Q: What does HSE06+SOC give for the interface of In₀.₆₂₅Ga₀.₃₇₅As₀.₈₇₅P₀.₁₂₅ with InAlAs (In fraction 0.5) on a (001) InP substrate?
A: The conduction band offset of In₀.₅Al₀.₅As with respect to In₀.₆₂₅Ga₀.₃₇₅As₀.₈₇₅P₀.₁₂₅ is 0.531 eV, the valence band offset of In₀.₆₂₅Ga₀.₃₇₅As₀.₈₇₅P₀.₁₂₅ with respect to In₀.₅Al₀.₅As is 0.239 eV, the calculated bandgap of In₀.₆₂₅Ga₀.₃₇₅As₀.₈₇₅P₀.₁₂₅ is 0.659 eV and the calculated bandgap of In₀.₅Al₀.₅As is 1.429 eV.

Q: What does r2SCAN+rVV10 give for P4/mmm FePt(100) on R-3m Sb2Te2Se(0001)?
A: The smallest cross-interface atomic separation is 2.69 Å and the dipole-induced potential shift at the interface is 0.49 eV.

Q: What does r2SCAN meta-GGA give for the ScPd₂Ga/Ga₂AsSb (001) metal-semiconductor junction?
A: The interface energy is 0.64 J/m2.

Q: What does r2SCAN with HSE06 band edges give for RhSn2 on diamond(001) (remark: this method failed its lab check)?
A: The Schottky barrier Φ_n is 4.53 eV and the Schottky barrier Φ_p is 0.76 eV.

Q: What does r2SCAN with HSE06 band edges give for Mo3Si on AlGaAs2(001) (remark: this method failed a lab check: a barrier's change between two contacts on one III–V crystal; this method failed a lab check: a barrier's change between two nitrides or other such compounds on Si or Ge)?
A: The Schottky barrier Φ_n is 0.85 eV and the Schottky barrier Φ_p is 0.89 eV.

Q: What does r2SCAN+rVV10 give for copper (001) on top of zinc oxide (101̄0)?
A: The equilibrium interfacial distance d_0 is 2.02 Å.

Q: What does r2SCAN meta-GGA give for the NbGa₃/Cd₂SeTe (001) metal-semiconductor junction?
A: The interface energy is 1.10 J/m2.

Q: What does r2SCAN+rVV10 with dielectric-dependent hybrid r2SCAN band edges give for the cubic indium arsenide (110)/tetragonal CdZnTe₂ (100) [zincblende (110)] heterointerface, lattice match 2 (remark: not checked against measurements)?
A: The valence band offset of InAs with respect to CdZnTe₂ is 0.18 eV and the conduction band offset of InAs with respect to CdZnTe₂ is -1.34 eV.

Q: What does r2SCAN+rVV10 give for hafnium (0001) on top of tin monoxide (001) (remark: this method failed its lab check)?
A: The separation work is 1.59 J/m2, the work of adhesion W_ad (at most 2γ_metal) is 1.59 J/m2 and the contact angle (CA) is 105 degrees.

Task: estimate the r2SCAN with HSE06 band edges result for the crystalline Ta₃Hf/amorphous zirconia interface, with 4.5 interfacial O atoms per nm² (remark: a learned potential made the glass; doubtful).
Answer: Schottky barrier Φ_p 4.298 eV

Task: estimate the r2SCAN meta-GGA result for the RhPb₂/gallium nitride (0001) metal-semiconductor junction.
Answer: interface energy 1.59 J/m2

Q: What does r2SCAN meta-GGA give for the vanadium/zinc selenide (110) metal-semiconductor junction?
A: The interface energy is 0.59 J/m2.

Task: estimate the a dielectric-dependent hybrid+SOC result for PbZr0.25Hf0.75O3/YScO3 on Sr0.5Pb0.5Hf0.5Ti0.5O3(001) (remark: this method failed a lab check: barrier for electrons).
Answer: conduction band offset of YScO₃ with respect to PbZr₀.₂₅Hf₀.₇₅O₃ 2.887 eV

Q: What does r2SCAN+rVV10 give for tetragonal molybdenum disilicide (001) on tetragonal CdZnTe₂ (001) [zincblende (100)] (remark: this method failed a lab check: work of separation)?
A: The ideal work of separation (W_sep) is 1.02 J/m2.

Q: What does HSE06+SOC give for In0.375Al0.625P/GaAs0.9375P0.0625 on GaAs(001)?
A: The conduction band offset of GaAs₀.₉₃₇₅P₀.₀₆₂₅ with respect to In₀.₃₇₅Al₀.₆₂₅P is -0.006 eV, the valence band offset of In₀.₃₇₅Al₀.₆₂₅P with respect to GaAs₀.₉₃₇₅P₀.₀₆₂₅ is -0.780 eV, the calculated bandgap of In₀.₃₇₅Al₀.₆₂₅P is 2.141 eV and the calculated bandgap of GaAs₀.₉₃₇₅P₀.₀₆₂₅ is 1.354 eV.

Q: What does r2SCAN meta-GGA give for the palladium monosilicide/silicon (110) metal-semiconductor junction, with In segregated at the interface?
A: The interface energy is 0.93 J/m2.